According to harmonic transition-state theory on rev-vdW-DF2, the reaction CH3CH(CH3)CH3* → CH3CH(CH2)CH3* + H* on Al-terminated γ-TiAl(110) precovered with 4.4 Al(CH3) per nm² (1.37 nm² cell) (remark: this method missed its lab check on clean surfaces' barriers) has a lg(k_fwd/s⁻¹) at 200 °C of -5.1, a lg(k_fwd/s⁻¹) at 300 °C of -2.2, a lg(k_fwd/s⁻¹) at 400 °C of -0.1, a log10 of the reverse rate constant in s⁻¹ at 300 °C, per site at unit coverages of 5.4 and a decadic logarithm of the reactive sticking coefficient at 300 °C in the absence of blocking by the layer of -15.1. According to r²SCAN+rVV10, the reaction O-SiH2(NHtBu)* + OH → O-SiH2(OH)* + NHtBu (ligand's substitution by a radical; following O-H* + SiH2(NHtBu)2 → O-SiH2(NHtBu)* + tBuNH2; the grafted Si is bonded to one O of the surface) on silanol-terminated SiO2(101) in the α-cristobalite structure, α_OH = 4.9 OH/nm² (single silanols only) (1.63 nm² cell) (remark: not checked against measurements; no saddle was found) has an activation barrier relative to the start of the reaction pathway of 0.00 eV and an overall kinetic barrier for reaction and desorption (largest cumulative climb between any state and a later one) of 0.91 eV. At the harmonic transition-state theory on rev-vdW-DF2 level, the reaction Mo(NH2)(PF3)* → Mo(PF3)* + NH2* on Mo/N-terminated β-Mo2N(001) (remark: this method missed its lab check on barriers; only an estimate, as no saddle converged) shows a lg(k_fwd/s⁻¹) at 200 °C of 6.8, a lg(k_fwd/s⁻¹) at 300 °C of 8.0 and a lg(k_fwd/s⁻¹) at 400 °C of 8.8. At the r²SCAN ΔSCF on r²SCAN+rVV10 geometries level, a surface O atom (bonded to 2 H and Hf; accepting an H bond from O, donating an H bond to N, donating an H bond to O; 0.3 Å below the adsorbate-free surface's top heavy atom) beside reacted Hf(NMe2)4 (split into C6H19HfN3 (with H from the slab, on Hf and O) and C2H7N (with H from the slab, with no bond to the surface)) on hydroxylated monoclinic (-111) HfO2 with surface densities of 2.3 × 10¹⁴ cm⁻² terminal OH, 2.3 × 10¹⁴ cm⁻² bridging OH and 2.3 × 10¹⁴ cm⁻² H2O (coverage 0.76 per nm²) (remark: its lab check passed, but had no case like this; other products may be lower) shows an O 1s binding energy (referenced to the vacuum level of the adsorbate-free surface, calibrated to one measured line) of 537.49 eV, a binding energy offset of the oxygen 1s photoemission peak from the substrate's own peak of 2.75 eV, an initial-state O 1s chemical shift referenced to the substrate signal of 1.54 eV and a ΔBE_final(O 1s) vs. substrate peak of 1.21 eV. At the r2SCAN level, an O atom (bonded to 2 Ga and 1 Zn; 2.95 Å from the defect) at interstitial H (charge -1; as H on metal; nearest metals Ga at 1.5 Å, Ga at 2.6 Å, Ga at 2.8 Å, Ga at 3.1 Å and Zn at 3.1 Å) in amorphous GaZnO_x (Ga/Zn = 2/1) (remark: not checked against measurements; a learned potential made the glass; usually not the lowest form at this charge; includes a lasting rearrangement of the glass; without the cell's charged background, about 0.2 eV higher per unit of positive charge; with the core hole its sign may differ) shows an initial-state O 1s core-level shift (CLS) from the mean O binding energy in the defect-free film of -0.08 eV and an O 1s BE shift (initial state only, same atom, defective minus pristine) of 0.05 eV. At the HSE06 level, the complex formed by a Zr-on-Al substitution and a Zn-on-Al substitution (ZrAl–ZnAl) in wurtzite AlN (charge -1, spin 1/2, about Cs symmetry, nucleus: Zn with 4 N at 1.99 to 2.06 Å, part of the defect, 2.87 Å from the atom with the most spin) shows a spin-up minus spin-down electron count in the atom's Voronoi cell of 0.019 electrons, a net p-electron spin within the atom's projector augmented-wave sphere of 0.001 electrons and a d-orbital spin population in the atom's PAW sphere of 0.004 electrons. According to harmonic transition-state theory on RPBE//rev-vdW-DF2, the reaction IrF6* → IrF5* + F* on Ir(211) precovered with 3.7 Al per nm² (1.09 nm² cell) (remark: the surface itself rearranges; it may split as it lands; may be too fast, as any rise to the separated fragments isn't counted) has a lg(k_fwd/s⁻¹) at 200 °C of 12.6, a lg(k_fwd/s⁻¹) at 300 °C of 12.6 and a lg(k_fwd/s⁻¹) at 400 °C of 12.6. According to r²SCAN on HSE06 geometries, the complex formed by a Se substitutional and an Au substitutional (SeSi–AuSi) in Si-I (charge +1, spin 1, about C3v symmetry, nucleus: Se with 3 Si at 2.42 to 2.43 Å and 1 Au at 2.74 Å, part of the defect, 2.74 Å from the atom with the most spin) (remark: the ground state is unsure) has a spin-up minus spin-down electron count in the atom's Voronoi cell of 0.016 electrons. At the HSE06 ΔSCF on r²SCAN geometries level, Au on In's site in zinc-blende InP (F-43m) (charge -2, atom: In with 4 P at 2.52 to 2.58 Å, 4.1 Å from the defect) (remark: such values missed their lab check, which had only other elements; one k-point can split like atoms by about 0.3 eV) shows an In 3d core-level binding energy shift from the defect-free crystal of -0.62 eV. At the r²SCAN+rVV10 level, a short-circuited CoSi2(001)/Hf0.5Zr0.5O2(001)/CoSi2(001) capacitor with a ferroelectric Pca2_1 film and Si-terminated electrodes (8 cation planes thick, ordered alloy, fluorite-type CoSi2 strained to fit the film, abrupt single-domain model, polarization counted from cubic fluorite, with 1/2 O added and 1/2 H added for each outermost cation at its top interface, polarized away from the top interface, planes counted from the interface that the polarization points away from) (remark: not checked against measurements; the electrode is strained by up to 5.1%; an electrode reconstructed) shows a g(E_F) for cation layer 7 of 0.0068 per eV per cation and a g(E_F) for cation layer 8 of 0.19 per eV per cation. According to ωB97M-V/SMD//B3LYP-D4, the aqueous oxidation of the Si-As bond of SiH2(OH)-AsH2 (a cluster model of arsenic-doped silicon) by H2O2 with HF (3 further explicit waters, etchant at 1 mol/L, its parts already together, multistep oxidation) (remark: this method missed its lab check; the change with temperature is unreliable) has a Gibbs free energy barrier at 80 °C (largest rise from the reactants or any preceding minimum) of 95.2 kJ/mol and a decadic logarithm of the Eyring–Polanyi rate per bond in s⁻¹ at 80 °C with the pre-formed etchant complex at 1 mol dm⁻³ of -1.2. According to r²SCAN-D4//ωB97X-D3(BJ), the gas-phase dissociation MgCp(SiH3) → Mg(SiH3) + Cp (remark: not checked against measurements) has a BDE(0 K) of 3.50 eV. According to HSE06 ΔSCF, a Si atom (bonded to 3 N at 1.80 to 2.12 Å; 3.4 Å from the defect's centre; 6.3 Å into the amorphous Si3N4 from the other interface) at an N vacancy (charge -2; spin moment 1 μB; 4.6 Å into the amorphous Si3N4 from the interface) in a stack of SiO2-on-Si3N4 structure (remark: atoms' shifts narrowly missed their lab check; one small model of the interface; the mean of any spin-split line; atoms move off their sites; the frozen core made Si's shifts 12% too large in test molecules) has a defect-induced shift in the Si 2p binding energy of the same atom of -2.57 eV. According to rev-vdW-DF2, the band of the Ru-O stretch of O bonded to Mo and Ru (the lower in wavenumber of 2 such; one mode per cell) at the reacting site before the step MoO2Cl* → MoO2* + Cl* (earlier: MoO2Cl2 dissociates at its bond to Cl) on bare Ru(0001) (1.0 nm² cell) (remark: not checked against measurements) has an IR intensity per cell with the field normal to the surface of 0.1 km/mol. At the HSE06 on r²SCAN geometries level, an O atom (bonded to 1 Ga and 2 Zn; 3.22 Å from the defect) at an O vacancy (charge +2; the missing O was bonded to 2 Ga and 1 Zn; nearest metals Ga at 1.8 Å, Zn at 2.5 Å, Ga at 2.6 Å, Ga at 2.7 Å and Ga at 3.4 Å) in amorphous GaZnO_x (Ga/Zn = 1/1) (remark: such values missed their lab check; a learned potential made the glass; includes a lasting rearrangement of the glass) shows a ¹⁷O QCC (C_Q) of 5.42 MHz. According to r²SCAN molecular dynamics, the recoil ejection of MoH from the surface of clean Mo(110) surface after addition of 10.7 H/nm² (kick along the outward normal to the group MoH as a whole with ligands that it shared with its neighbours, which has 10 Mo-Mo, 2 Mo-H and 2 H-Mo bonds to the surface and whose Mo lies 1.06 Å below the highest atom, 0.84 nm² cell at 0 K) (remark: not checked against measurements) has an estimated residual outward kinetic energy of Mo after escape, for a recoil energy of 8.915 eV of 0.44 eV and an estimated residual outward kinetic energy of Mo after escape, for a recoil energy of 12.37 eV of 4.13 eV. According to transition-state theory with Eckart tunneling on CCSD(T)//ωB97X-D3(BJ), ZrF4 + CH3CH(CH3)OH → Zr(CH3CH(CH3)O)F3 + HF (protonolysis, gas phase) (remark: the same calculation in ωB97M-V missed its lab check on rates; overstated, as the saddle lies below the reactants; its basis overbinds saddles with such heavy atoms, so the barrier is probably too low) has a log10 k at 100 °C (high-pressure limit, k in cm³ molecule⁻¹ s⁻¹) of -13.2, a log10 k at 200 °C (high-pressure limit, k in cm³ molecule⁻¹ s⁻¹) of -13.6, a log10 k at 300 °C (high-pressure limit, k in cm³ molecule⁻¹ s⁻¹) of -13.8 and a log10 k at 400 °C (high-pressure limit, k in cm³ molecule⁻¹ s⁻¹) of -14.0. According to rev-vdW-DF2//r²SCAN+rVV10, the reaction Ga* + 3 F* + 3 SiBr4(g) → Ga vacancy + GaBr3(g) + 3 SiFBr3(g) at a top Ga atom (originally bonded to 5 F) on GaF3(01-12) at its fivefold site (2.01 nm² cell) (remark: r2SCAN+rVV10 missed its lab check on which materials etch) has an overall reaction energy, normalized per atom removed of 0.76 eV. At the collision theory for hard spheres 5 Å across level, the vapor-phase conversion of InH(CH3)2 and BH3 into InH2(CH3) and BH2CH3 by exchange of ligands (remark: not checked against measurements; no saddle was found, and the real rate may be far lower) shows a decadic logarithm of an upper limit on the reaction rate constant in cm³ per molecule per second at 100 °C in the high-pressure limit of -9.2, a decadic logarithm of an upper limit on the reaction rate constant in cm³ per molecule per second at 200 °C in the high-pressure limit of -9.2, a decadic logarithm of an upper limit on the reaction rate constant in cm³ per molecule per second at 300 °C in the high-pressure limit of -9.1 and a decadic logarithm of an upper limit on the reaction rate constant in cm³ per molecule per second at 400 °C in the high-pressure limit of -9.1. According to PBEsol ΔSCF on r²SCAN+rVV10 geometries, a Sb atom (in C4H12N2Sb; bonded to 2 N, and to O of the surface) of the adsorbed product of the step O-H* + Sb(NMe2)3 → O-Sb(NMe2)2* + HNMe2 on hydroxylated α-Al2O3(0001), with 15.3 bridging OH per nm² (coverage 0.73 per nm²) (remark: not checked against measurements; the product may have lower forms; less sure, as electrons probably drifted into a level that the hole pulls down) has a core-level Sb 3d5/2 binding-energy shift (relative to Sb bonded to 3 N in gaseous Sb(NMe2)3) of -0.67 eV. According to HSE06, Fe on Ga's site next to S on O's site in β-Ga2O3 (C2/m) (charge +2, spin 5/2, on the O site with 3 Ga at a mean 1.91 Å and the Ga site with 6 O at a mean 2.00 Å, about C1 symmetry, nucleus: O with 3 Ga at 1.89 to 2.07 Å and 1 Fe at 2.10 Å, 2.1 Å from the atom with the most spin) has an isotropic hyperfine parameter a for ¹⁷O of -9.15 MHz, a ¹⁷O anisotropic HFCC A_aniso (A∥ = A_iso + 2A_aniso) of -2.29 MHz, a ¹⁷O quadrupole coupling constant of -2.24 MHz, an asymmetry parameter of the electric-field-gradient (EFG) tensor of 0.53, a spin-up minus spin-down electron count in the atom's Voronoi cell of 0.074 electrons and a N_s↑ − N_s↓ in the atom's PAW sphere of 0.005 electrons. At the r2SCAN level, an O atom (bonded to 2 In, 1 Ga and 1 Zn; 3.31 Å from the defect) at an O vacancy (charge +2; the missing O was bonded to 1 Ga and 2 Zn; nearest metals Zn at 2.0 Å, Ga at 2.4 Å, Zn at 2.7 Å, Zn at 2.8 Å and Ga at 3.3 Å) in amorphous In-Ga-Zn oxide (In:Ga:Zn = 2:1:3) (remark: such values missed their lab check; a learned potential made the glass; includes a lasting rearrangement of the glass) shows a ¹⁷O QCC (C_Q) of 2.91 MHz and an EFG tensor asymmetry of 0.14. According to r²SCAN+rVV10, a gain peak (mostly the rock of CH3 bonded to N; the lower in wavenumber of 2 such) in the infrared difference spectrum (after less before, reacting groups only, field normal to the surface, 20 cm-1 line width) of the step SiMe3(NMe2) → SiMe3* + NMe2* on clean Al(111) surface (1.1 nm² cell) (remark: not checked against measurements; the product may have lower forms) has an IR band strength gained per cell, quoted for a single line with the same peak height of 1.6 km/mol. According to rev-vdW-DF2, an ordered monolayer of the alcohol C12H26O (R-OH → RO* + H*, R = dodecyl, H* on a surface anion) on bare RuO2(110) surface (remark: not checked against measurements; r2SCAN+rVV10's magnetism here may be an artefact; a small difference, which magnifies errors; at one density or more, without spin, though the layer may be magnetic) has a reaction energy ΔE_r per molecule inserted into the monolayer (from 2.55 to 3.40 molecules/nm², negative if downhill) of -2.0 eV. According to RPBE//rev-vdW-DF2, the splitting of adsorbed CH2OH into adsorbed HCHO and one hydrogen adatom on the nitrogen-terminated (10-11) plane of epsilon-phase TaN (remark: not checked against measurements) has a surface reaction energy ΔE, each adsorbate in its own cell of -1.70 eV. At the HSE06 level, a near-interface Ge dangling bond with two Si and one Ge back-bonds at SiO2 on strain-relaxed Si0.5Ge0.5(001) (0.5 Å into the Si0.5Ge0.5 from interface 2, total charge 0, reaction: Ge• + HF → Ge-F + H) (remark: one path at one site in one model; the released atom ends up bonded, not free; not checked against measurements) shows an activation barrier in the forward direction of 1.16 eV, a backward barrier of 1.15 eV and a reaction energy ΔE_r (E_FS − E_IS) of 0.01 eV. At the LAK on r²SCAN geometries level, an O atom (bonded to 1 In and 3 Zn; 3.27 Å from the defect) at an O vacancy (charge 0; the missing O was bonded to 3 In and 1 Zn; nearest metals In at 2.0 Å, In at 2.2 Å, In at 2.5 Å, Zn at 3.3 Å and In at 3.5 Å) in amorphous InZnO_x (In/Zn = 5/1) (remark: such values missed their lab check; a learned potential made the glass; it may ionize in a larger cell) shows a ¹⁷O QCC (C_Q) of 2.64 MHz. At the ωB97X-D3(BJ) level, the product complex of the gas-phase protolysis Ta(N(CH3)2)5 + CH3OH → Ta(N(CH3)2)4(CH3O) + HN(CH3)2 (singlet) shows a Ta–N distance (bond broken in the reaction) of 2.45 Å, a tantalum-nitrogen bond order from Mayer analysis for the bond that the reaction breaks of 0.32, a H–O distance (bond broken in the reaction) of 2.15 Å, a hydrogen-oxygen bond order from Mayer analysis for the bond that the reaction breaks of 0.00, a d(Ta–O) for the bond formed by the reaction of 1.99 Å and a tantalum-oxygen bond order from Mayer analysis for the bond that the reaction forms of 0.92. At the r2SCAN level, hexagonal Ge3N4 (P63/m) (β-Si3N4-type structure, in shear on (0001) along [-12-10], other stresses relaxed) shows a shear stress (true) at 21% applied shear strain of 13.8 GPa, a shear stress (true) at 24.5% applied shear strain of 15.8 GPa and a shear stress (true) at 24.9% applied shear strain of 15.8 GPa. According to ωB97M-V//r²SCAN+rVV10, the reaction Sn(dmae)* + Hdmae(g) → Sn(dmae)2* + H* (on O) (dmae = 2-dimethylaminoethoxide) at a top Sn atom (originally bonded to 5 O) on adsorbate-free rutile-type SnO2(110) (1.29 nm² cell) (remark: not checked against measurements; a state may be metastable; crowded by its periodic images; sensitive to the slab's thickness) has a ligand uptake energy (negative = exothermic) of -0.64 eV. According to transition-state theory with Eckart tunneling on ωB97M-V//ωB97X-D3(BJ), gas-phase HCl activation by RhH(PF3)3 through oxidative addition to yield RhH2Cl(PF3)3 (remark: this method missed its lab check on rates; may be far slower at low pressure) has a log10 k at 100 °C (high-pressure limit, k in cm³ molecule⁻¹ s⁻¹) of -16.6, a log10 k at 200 °C (high-pressure limit, k in cm³ molecule⁻¹ s⁻¹) of -15.9, a log10 k at 300 °C (high-pressure limit, k in cm³ molecule⁻¹ s⁻¹) of -15.5 and a log10 k at 400 °C (high-pressure limit, k in cm³ molecule⁻¹ s⁻¹) of -15.2. According to r2SCAN, a Hf atom (bonded to 5 O at 2.08 to 2.18 Å and 1 W at 3.15 Å; 4.3 Å from the defect's centre; 3.0 Å into the monoclinic HfO2(010) from the electrode's outer plane) at N on O's site (1.5 Å outside the electrode's outer plane) in a stack of m-HfO2(010) sandwiched by W(110) electrodes (remark: one small model of the interface; atoms move off their sites) has a net atomic charge of Hf from Bader analysis of the ground state of 2.37 e and an electron gain on the core-hole atom in bands within about 1 eV of the Fermi level of 0.70.